First-principles data

Calculations on the reaction CCF2* → CCF* + F* on Ir(100) with harmonic transition-state theory on rev-vdW-DF2 (remark: this method missed its lab check on barriers) yield a log10(kf/s⁻¹) at 200 °C of 5.6, a log10(kf/s⁻¹) at 300 °C of 6.8, a log10(kf/s⁻¹) at 400 °C of 7.7 and a log10 of the reverse rate constant in s⁻¹ at 300 °C, per site at unit coverages of 4.1.